First-principles data

r²SCAN ΔSCF on r²SCAN+rVV10 geometries predicts that an F atom (in C4F5; bonded to C; F-C 1.42 Å; one of 4 alike) of reacted hexafluorobutadiene (split into C4F5 (on Ni and Si) and F (on Si)) on clean NiSi(010) (Pnma setting, b the shortest axis) (adsorption density 0.89 nm⁻²) (remark: its lab check passed, but had no case like this; the thin slab distorts; the surface is metastable, as it has a lower form; other products may be lower) has a F 1s binding energy (referenced to the Fermi level, calibrated to one measured line) of 685.74 eV.

harmonic transition-state theory on rev-vdW-DF2 predicts that adsorbed H<sub>2</sub>O + adsorbed I → adsorbed HI + adsorbed OH on Ru/Si-terminated CsCl-type RuSi(110) (remark: this method missed its lab check on barriers) has a log10 of the forward rate constant in s⁻¹ at 200 °C, per site at unit coverages of 1.3, a log10 of the forward rate constant in s⁻¹ at 300 °C, per site at unit coverages of 3.0, a log10 of the forward rate constant in s⁻¹ at 400 °C, per site at unit coverages of 4.3 and a log₁₀(k_−1/s⁻¹), reverse step, per site with θ = 1 for each reacting adsorbate, T = 300 °C of 11.6.

r2SCAN gives a substrate-free layer, 0.56 nm thick, parallel to the (111) plane of PtAl (space group P2<sub>1</sub>3) (thickness: 8 atomic layers, faces: nonequivalent, top termination: Pt, cut 0.87 Å above the next Al layer, T: 300 K, current direction: [10-1], projection: atomic spheres) a proportion of the total ballistic conductance G<sub>bal</sub> in atomic plane 7 from the top (a plane of platinum) of 37.6 % and a proportion of the total ballistic conductance G<sub>bal</sub> in atomic plane 8 from the top (a plane of aluminum) of 3.0 %.

rev-vdW-DF2 gives an adlayer of NH2 on Rh(111) (1.01 nm² cell) (remark: lies above a mixture of thinner and denser layers in rev-vdW-DF2) a ΔE<sub>f</sub> per adsorbate at 9.9 nm^-2 vs. NH<sub>3</sub>(g) and H<sub>2</sub>(g), mean of -0.04 eV.